Calculated properties

Within SevenNet-0 (machine-learned potential), CaNbB4 [P6/mmm] is found to have a frequency of the lowest Γ-point optical mode (negative values denote imaginary frequencies) of 123.1 cm⁻¹.
Within DFT (r2SCAN), Cd₂SnSiSb₄ [I4̄, No. 82] is found to have a frequency of the lowest Γ-point optical mode (negative values denote imaginary frequencies) of 36.84 cm⁻¹.
wurtzite cadmium monoxide was studied in DFT (r2SCAN), where its frequency of the lowest Γ-point optical mode (negative values denote imaginary frequencies) equals 57.82 cm⁻¹.
Ga₄PAs₂Sb [P4̄2m, No. 111] was studied in GFN1-xTB (tight binding), where its frequency of the lowest Γ-point optical mode (negative values denote imaginary frequencies) equals 53.39 cm⁻¹.
Within SevenNet-0 (machine-learned potential), Rh2Ga2Ge [P-3m1] is found to have a frequency of the lowest Γ-point optical mode (negative values denote imaginary frequencies) of 94.66 cm⁻¹.
VIrCo [P6₃/mmc, No. 194] ((0001)-plane biaxial strain: +1.5%, cell clamped out of plane) was studied in MACE-MPA-0 (machine-learned potential), where its frequency of the lowest Γ-point optical mode (negative values denote imaginary frequencies) equals 77.52 cm⁻¹.
TiBiSe₂ [P6̄m2, No. 187] was studied in hybrid DFT (HSE06), where its frequency of the lowest Γ-point optical mode (negative values denote imaginary frequencies) equals 38.34 cm⁻¹.
infinite-layer LaNiO₂ (-1.6% (001) biaxial strain) was studied in LDA+U (remark: doubtful), where its frequency of the lowest Γ-point optical mode (negative values denote imaginary frequencies) equals 59.89 cm⁻¹.
Pd₃Cu₅ [Cmmm, No. 65] was studied in SevenNet-0 (machine-learned potential), where its frequency of the lowest Γ-point optical mode (negative values denote imaginary frequencies) equals 66.99 cm⁻¹.
MnFe₂CuN [P4/mmm, No. 123] was studied in MACE-MPA-0 (machine-learned potential), where its frequency of the lowest Γ-point optical mode (negative values denote imaginary frequencies) equals 136.4 cm⁻¹.
NbMo₃ [Fm3̄m, No. 225] was studied in hybrid DFT (HSE06), where its frequency of the lowest Γ-point optical mode (negative values denote imaginary frequencies) equals 224.1 cm⁻¹.
Within DFT (PBEsol), SrMgPt2Ga4 [Amm2] is found to have a frequency of the lowest Γ-point optical mode (negative values denote imaginary frequencies) of 59.92 cm⁻¹, an EPC constant λ of 0.438 and an electronic MFP λe (T = 300 K) of 7.525 nm.
ordered Ba₀.₈Ca₀.₂Te [I4/mmm, No. 139] (+0.8% (110) biaxial strain) was studied in DFT (r2SCAN), where its frequency of the lowest Γ-point optical mode (negative values denote imaginary frequencies) equals 27.02 cm⁻¹.
Within PET-OMAD-S (machine-learned potential), Sc₃SiTe₂ [Immm, No. 71] is found to have a frequency of the lowest Γ-point optical mode (negative values denote imaginary frequencies) of 75.15 cm⁻¹.
Within N12, SrMg₂H₆ [P4/mmm, No. 123] (under an applied pressure of 16 GPa) is found to have a frequency of the lowest Γ-point optical mode (negative values denote imaginary frequencies) of -184.9 cm⁻¹, a one-third of the trace of the high-frequency dielectric tensor of 3.842, an orientationally averaged refractive index in the long-wavelength limit of 1.960 and a birefringence (ne − no) of -0.153.
Within DFT (PBEsol), TiWC₂ [R3m, No. 160] is found to have a frequency of the lowest Γ-point optical mode (negative values denote imaginary frequencies) of 212.7 cm⁻¹.
Within DFT (r2SCAN), Ti₃NbAl₄ [Pm, No. 6] is found to have a frequency of the lowest Γ-point optical mode (negative values denote imaginary frequencies) of 151.9 cm⁻¹.
SnSi4 [R-3m] was studied in DFT (r2SCAN), where its frequency of the lowest Γ-point optical mode (negative values denote imaginary frequencies) equals 49.24 cm⁻¹, its directionally averaged lattice thermal conductivity κL at 300 K equals 47.61 W/(m·K), its phonon thermal conductivity perpendicular to the c-axis at 300 K equals 58.92 W/(m·K), its κL,c(300 K) equals 24.99 W/(m·K) and its direction-averaged lattice contribution to the thermal conductivity at 300 K with every element isotopically pure equals 53.64 W/(m·K).
RaCd2Sb2 [P-3m1] (at 2 GPa) was studied in PET-MAD-S 1.6 (machine-learned potential), where its frequency of the lowest Γ-point optical mode (negative values denote imaginary frequencies) equals 47.90 cm⁻¹.
Within DFT (r2SCAN), ottemannite (ditin trisulfide) [Pnma, No. 62] (+0.5% [010] uniaxial strain) is found to have a frequency of the lowest Γ-point optical mode (negative values denote imaginary frequencies) of 27.39 cm⁻¹.
La₂SeO₅ [Aem2, No. 39] (under an applied pressure of 8 GPa) was studied in DFT (r2SCAN), where its frequency of the lowest Γ-point optical mode (negative values denote imaginary frequencies) equals 57.23 cm⁻¹, its one-third of the trace of the high-frequency dielectric tensor equals 3.980 and its orientationally averaged refractive index in the long-wavelength limit equals 1.995.
Li2InGaO4 [I-4] was studied in DFT (PBEsol), where its frequency of the lowest Γ-point optical mode (negative values denote imaginary frequencies) equals 152.3 cm⁻¹, its one-third of the trace of the high-frequency dielectric tensor equals 3.733, its orientationally averaged refractive index in the long-wavelength limit equals 1.932 and its birefringence (ne − no) equals 0.055.
Within DFT (PBEsol), Cd₃Zn₃S₂Se₄ [P3m1, No. 156] is found to have a frequency of the lowest Γ-point optical mode (negative values denote imaginary frequencies) of 24.68 cm⁻¹.
Ti3Mn2Fe [P4/mmm] (+3% biaxial strain in the (001) plane, other dimensions held) was studied in DFT (r2SCAN) (remark: doubtful), where its frequency of the lowest Γ-point optical mode (negative values denote imaginary frequencies) equals 93.18 cm⁻¹.
Within DFT (PBEsol), Zn₄SSe₂Te [I4̄2m, No. 121] is found to have a frequency of the lowest Γ-point optical mode (negative values denote imaginary frequencies) of 66.37 cm⁻¹.
PbTe [P63/mmc] (-0.8% uniaxial strain along [11-20]) was studied in DFT (r2SCAN), where its frequency of the lowest Γ-point optical mode (negative values denote imaginary frequencies) equals -30.00 cm⁻¹.
Within PET-MAD-S 1.6 (machine-learned potential), InAl₂PN₂ [P3m1, No. 156] is found to have a frequency of the lowest Γ-point optical mode (negative values denote imaginary frequencies) of 86.41 cm⁻¹.
Within PET-OMat-S (machine-learned potential), Co₂ZrGe₂ [I4/mmm, No. 139] (+0.8% (110) biaxial strain) is found to have a frequency of the lowest Γ-point optical mode (negative values denote imaginary frequencies) of 123.7 cm⁻¹.
Ti₂Cr [Cmcm, No. 63] (-0.5% (001) biaxial strain) was studied in DFT (r2SCAN), where its frequency of the lowest Γ-point optical mode (negative values denote imaginary frequencies) equals 118.1 cm⁻¹.
cubic tetranickel nitride (-1.6% (001) biaxial strain) was studied in PET-OMat-S (machine-learned potential), where its frequency of the lowest Γ-point optical mode (negative values denote imaginary frequencies) equals 98.14 cm⁻¹.
Ga₂Al₂As₃P [Fmm2, No. 42] was studied in DFT (PBEsol), where its frequency of the lowest Γ-point optical mode (negative values denote imaginary frequencies) equals 86.12 cm⁻¹, its directionally averaged lattice thermal conductivity κL at 300 K equals 26.79 W/(m·K) and its direction-averaged lattice contribution to the thermal conductivity at 300 K with every element isotopically pure equals 27.24 W/(m·K).
Within DFT (PBEsol), PbFCl-type BaFCl (shear strain of +2.4% between the [001] and [110] directions) is found to have a frequency of the lowest Γ-point optical mode (negative values denote imaginary frequencies) of 80.22 cm⁻¹, a one-third of the trace of the high-frequency dielectric tensor of 3.068 and an orientationally averaged refractive index in the long-wavelength limit of 1.752. As measured, unstrained BaFCl (tetragonal, P4/nmm) has a refractive index of 1.64 (at 589 nm, single index listed).